α-cristobalite SiO2(101) surface with 4.9 single silanol groups per nm², band of the O-H stretch of weakly hydrogen-bonded OH bonded to Hf and Si (one mode per cell) at the reacting site after the step In-O-H* + HfCl4 → In-O-HfCl3* + HCl (earlier: InMe3 binds at O-H and loses Me as CH4, then H2O replaces the grafted group's Me with OH, releasing CH4 (twice)), 1.6 nm² cell | r²SCAN+rVV10 (remark: not checked against measurements; the product may have lower forms) | infrared intensity (per cell, field normal to the surface) 4.5 km/mol
H-terminated Si(110) (apart from the reaction site), band of the scissor of BH2 bonded to two Ge (one mode per cell) at the reacting site after the step B2H6(g) → BH3* + BH3(g) (at two bonded surface atoms (bare Ge and bare Ge)), 1.3 nm² cell | r²SCAN+rVV10 (remark: not checked against measurements; the product may have lower forms) | infrared intensity (per cell, field normal to the surface) 32 km/mol